Simulation summary

- C18H8F2S2 (space group P2_1/c, #14): r2SCAN+rVV10 2p-projected electron count per C site in the occupied bands 2.7, centre of gravity of the occupied C 2p states with respect to the top of the valence band -5.25 eV, 1s-projected electron count per H site in the occupied bands 0.7, centre of gravity of the occupied H 1s states with respect to the top of the valence band -6.17 eV, 3p-projected electron count per S site in the occupied bands 3.8, centre of gravity of the occupied S 3p states with respect to the top of the valence band -3.89 eV
- Ba2GeS4 (space group Pnma, #62): r2SCAN+rVV10 electron m* (∥ b) 0.32 m_e, me* along c 0.70 m_e, electron effective mass along the a axis 4.2 m_e
- MgZnV4O10 (space group Amm2, #38): r2SCAN+U mean Bader effective charge QB of Mg 1.77 e, mean Bader effective charge QB of Zn 1.42 e, mean Bader effective charge QB of V 2.13 e, mean Bader effective charge QB of O -1.17 e
- BiCuNpO6 (space group P-31c, #163): DFT-r2SCAN average electron effective mass 7.30 m_e
- NiSe2 (space group P-3m1, #164): r2SCAN+rVV10 (remark: metallic, and in good metals electrons carry most of the heat) bulk-to-shear modulus ratio 2.13, vl 3.88 km/s, transverse acoustic velocity 2.09 km/s, average elastic wave velocity vm 2.33 km/s, Debye characteristic temperature 264 K, minimal lattice thermal conductivity (k_min) 0.65 W/(m·K) [observed: NiSe2 (Pa-3): Debye temperature 297 K (calorimetric, low-temperature limit)]
- CrZrF6 (space group I4/mmm, #139): DFT-HSE06 calculated Eg 3.74 eV
- Sc9Zr4Al11 (space group Cmmm): DFT-r2SCAN mean Bader basin volume V_Bader of Sc 13.2 Å3, mean Bader basin volume V_Bader of Zr 19.5 Å3, mean Bader basin volume V_Bader of Al 25.2 Å3
- C12H11IO4 (space group P-1, #2): r2SCAN+rVV10 NN C–H separation 1.08 angstrom, NN C–O separation 1.22 angstrom, closest C–C contact distance 1.37 angstrom, NN C–I separation 2.09 angstrom
- Ca2HfPt4Ga3 (space group P-4m2, #115): DFT-r2SCAN resistivity × MFP, worst axis 55.6 ×10⁻¹⁶ Ω m²
- Sr4RhTi3O12 (space group C2/m): DFT-r2SCAN Sr-4d N(EF) per eV per Sr atom 0.033, Rh-4d N(EF) per eV per Rh atom 2.74, Ti-3d N(EF) per eV per Ti atom 0.057, O-2p N(EF) per eV per O atom 0.19
- La5IrSn2 (space group Pbam, #55): DFT-r2SCAN density of states at the Fermi energy including spin-orbit interaction 0.82 per eV per atom
- Nb4MoS10 (space group R3m, #160): r2SCAN+rVV10 (remark: metallic, and in good metals electrons carry most of the heat) bulk-to-shear modulus ratio 1.78, vl 4.55 km/s, transverse acoustic velocity 2.58 km/s, average elastic wave velocity vm 2.87 km/s, Debye characteristic temperature 318 K, minimal lattice thermal conductivity (k_min) 0.75 W/(m·K)
- Ta2WGe6 (space group C222, #21): DFT-r2SCAN mean Bader basin volume V_Bader of Ta 14.5 Å3, mean Bader basin volume V_Bader of W 16.4 Å3, mean Bader basin volume V_Bader of Ge 16.0 Å3
- ZrCr2 (space group Cmcm): DFT-r2SCAN density of electronic states at εF 0.75 per eV per atom
- RbTi2Cl7 (space group P2_1/m, #11): DFT-HSE06 calculated Eg^dir 2.77 eV
- TbErNCl3 (space group C2/m): r2SCAN+rVV10 average electron effective mass 1.50 m_e
- Hf2TiNiIr2Al3 (space group Amm2, #38): DFT-r2SCAN formation energy per atom -0.88 eV atom⁻¹
- AgNb2F12 (space group P-1, #2): r2SCAN+rVV10 silver site moment 0.62 Bohr magnetons
- La3PdPt2In3 (space group P-62m, #189): DFT-r2SCAN elastic constant C11 123 GPa, elastic constant C12 61.1 GPa, elastic constant C13 78.3 GPa, elastic constant C33 119 GPa, elastic constant C44 44.2 GPa
- Sr2LaZn2As4 (space group C2/m, #12): r2SCAN+rVV10 elastic constant C11 120 GPa, elastic constant C12 30.0 GPa, elastic constant C13 26.2 GPa, elastic constant C22 110 GPa, elastic constant C23 47.3 GPa, elastic constant C33 83.9 GPa
- BiMnPtO6 (space group P4_2nm, #102): DFT-r2SCAN density of electronic states at εF 0.15 per eV per atom
- V4O3F9 (space group P1, #1): r2SCAN+U shifted to the HSE06 gap n∞ 1.93, optical permittivity ε_opt 3.73, n at 589 nm 2.11, optical anisotropy Δn in the long-wavelength limit 0.532, birefringence Δn at 589 nm 0.779, direct absorption onset at α = 1 μm⁻¹ 2.68 eV
- CsS3 (space group P-1, #2): r2SCAN+rVV10 electron mass 13° off the a-axis 1.2 m_e, electron effective mass me* at 13° from the (001) normal 2.6 m_e, effective mass of electrons (3° from the normal to the a–c plane) 22 m_e
- Sc2Cr4Ge5 (space group Ibam, #72): DFT-r2SCAN 3d-projected electron count per Sc site in the occupied bands 2.0, centre of gravity of the occupied Sc 3d states with respect to the Fermi energy -2.27 eV, 3d-projected electron count per Cr site in the occupied bands 5.1, centre of gravity of the occupied Cr 3d states with respect to the Fermi energy -2.24 eV, 4s-projected electron count per Ge site in the occupied bands 1.4, centre of gravity of the occupied Ge 4s states with respect to the Fermi energy -9.21 eV
- BaYAuS3 (space group Cmcm, #63): DFT-r2SCAN calculated Eg^dir 2.10 eV, calculated Eg (with SOC) 1.93 eV
- TiNbWZn (space group P4mm, #99): DFT-r2SCAN rigidity modulus 44.9 GPa, Young's modulus 124 GPa, negative ratio of transverse to axial strain 0.38, density 10 g cm⁻³, bulk modulus under hydrostatic loading 166 GPa, AU 0.41
- La2MgNi4Si3 (space group P-4m2): DFT-r2SCAN reflectance at a wavelength of 450 nm 45 %, reflectance at a wavelength of 550 nm 49 %, reflectance at a wavelength of 633 nm 50 %, reflectance at a wavelength of 650 nm 50 %
- Fe3PtO (space group Pm-3m): DFT-r2SCAN iron site moment 3.05 Bohr magnetons, platinum site moment 0.46 Bohr magnetons, oxygen site moment 0.20 Bohr magnetons
- V3Cr3Mn2 (space group Pmmm, #47): DFT-r2SCAN (remark: may be wrong, to judge by measurements) average manganese spin moment with its induced spin polarisation included 2.51 Bohr magnetons
- Ti3WC4 (space group R-3m, #166): DFT-r2SCAN bulk modulus 293 GPa
- HfZr2Ir2PdAl3 (space group Amm2, #38): DFT-r2SCAN Drude plasma energy ħΩ_p 3.76 eV, r.m.s. Fermi speed 4.79 ×10⁵ m/s, interconnect figure of merit ρλ 18.4 ×10⁻¹⁶ Ω m², lowest plasma frequency ωp 1.87 eV, maximum plasma energy ħω_p 5.94 eV, ρ × λ (best axis) 7.95 ×10⁻¹⁶ Ω m²
- Ag2AuAlF6 (space group C2/m, #12): DFT-r2SCAN bulk-to-shear modulus ratio 3.17, vl 3.52 km/s, transverse acoustic velocity 1.66 km/s, average elastic wave velocity vm 1.87 km/s, Debye characteristic temperature 234 K, minimal lattice thermal conductivity (k_min) 0.67 W/(m·K)